{"compound": "Bi3SeS2", "space_group": "P-3m1", "method": "r²SCAN+D4", "formation energy from the elements [eV atom⁻¹]": -0.33}
{"compound": "Hf₃GeO₈", "space_group": "#121", "method": "r2SCAN", "formation energy from the elements [eV atom⁻¹]": -3.30}
{"compound": "fluorite-type AuGa₂", "method": "r2SCAN", "formation energy from the elements [eV atom⁻¹]": -0.23}
{"compound": "double perovskite barium indium niobate", "method": "r2SCAN", "formation energy from the elements [eV atom⁻¹]": -2.90}
{"compound": "SrAlSiN₃", "space_group": "#4", "method": "r²SCAN+rVV10", "formation energy from the elements [eV atom⁻¹]": -1.53}
{"compound": "alpha-Sr₂CrO₄", "space_group": "#139", "method": "r²SCAN+U", "formation energy from the elements [eV atom⁻¹]": -2.79}
{"compound": "Ge3As2Se6", "space_group": "R-3m", "method": "r²SCAN+rVV10", "formation energy from the elements [eV atom⁻¹]": -0.13}
{"compound": "Cs₂SiP₂", "space_group": "#72", "method": "r2SCAN", "formation energy from the elements [eV atom⁻¹]": -0.62}
{"compound": "Ag2GaBSe4", "space_group": "I-4", "method": "r2SCAN", "formation energy from the elements [eV atom⁻¹]": -0.33}
{"compound": "V₂Mo₂C₃", "space_group": "#12", "method": "r2SCAN", "formation energy from the elements [eV atom⁻¹]": -0.35}
{"compound": "SmVO3", "space_group": "Pnma", "method": "r²SCAN+U", "formation energy from the elements [eV atom⁻¹]": -3.26}
{"compound": "Sc₄ZnS₂", "space_group": "#63", "method": "r2SCAN", "formation energy from the elements [eV atom⁻¹]": -1.34}
{"compound": "HfTaB₂", "space_group": "#38", "method": "r2SCAN", "formation energy from the elements [eV atom⁻¹]": -0.83}
{"compound": "Pt2Sc2O7", "space_group": "Fd-3m", "method": "r2SCAN", "formation energy from the elements [eV atom⁻¹]": -2.15}
{"compound": "CaGa2SnN4", "space_group": "I-42m", "method": "r2SCAN", "formation energy from the elements [eV atom⁻¹]": -0.46}
{"compound": "NbP", "space_group": "P-6m2", "method": "r2SCAN", "formation energy from the elements [eV atom⁻¹]": -1.10}
{"compound": "CaB₂C₆", "space_group": "#191", "method": "r2SCAN", "formation energy from the elements [eV atom⁻¹]": -0.22}
{"compound": "Mn(C4H4N8)(OH)2·4H2O", "space_group": "P-1", "method": "r²SCAN+rVV10", "formation energy from the elements [eV atom⁻¹]": -0.54}
{"compound": "Sr₃Ni₂Cu₄P₆", "space_group": "#139", "method": "r2SCAN", "formation energy from the elements [eV atom⁻¹]": -0.72}
{"compound": "BaLu₂O₄", "space_group": "#62", "method": "r²SCAN+rVV10", "formation energy from the elements [eV atom⁻¹]": -3.65}
{"compound": "RbYO₂", "space_group": "#166", "method": "r2SCAN", "formation energy from the elements [eV atom⁻¹]": -2.96}
{"compound": "SiAsS", "space_group": "#2", "method": "r²SCAN+rVV10", "formation energy from the elements [eV atom⁻¹]": -0.36}
{"compound": "Cs₂Cu₃NiF₁₀", "space_group": "#2", "method": "r²SCAN+U", "formation energy from the elements [eV atom⁻¹]": -2.28}
{"compound": "MoO3", "space_group": "P4/nmm", "method": "r²SCAN+U", "formation energy from the elements [eV atom⁻¹]": -1.87, "expt.": "MoO3 (orthorhombic MoO3 type, Pnma): formation enthalpy -180.3 kcal/mol (298 K)"}
{"compound": "Ruddlesden–Popper Sr₃V₂O₇", "space_group": "#139", "method": "r2SCAN", "formation energy from the elements [eV atom⁻¹]": -3.06}
{"compound": "Ag₆MnF₁₂", "space_group": "#148", "method": "r2SCAN", "formation energy from the elements [eV atom⁻¹]": -1.66}
{"compound": "CaMn₂SnO₆", "space_group": "#146", "method": "r²SCAN+U", "formation energy from the elements [eV atom⁻¹]": -2.23}
{"compound": "cubic Laves phase SrIr₂", "method": "r2SCAN", "formation energy from the elements [eV atom⁻¹]": -0.33}
{"compound": "WNi2", "space_group": "Immm", "method": "r2SCAN", "formation energy from the elements [eV atom⁻¹]": -0.04}
{"compound": "cassiterite (tin dioxide)", "method": "r2SCAN", "formation energy from the elements [eV atom⁻¹]": -1.87, "expt.": "formation enthalpy -138.8 kcal/mol, or -2.006 eV/atom (rutile)"}
{"compound": "KCo₂Se₂", "space_group": "#139", "system": "NM calculation", "method": "r2SCAN", "formation energy from the elements [eV atom⁻¹]": -0.42}
{"compound": "InSiTe₃", "space_group": "#162", "method": "rev-vdW-DF2", "formation energy from the elements [eV atom⁻¹]": -0.19}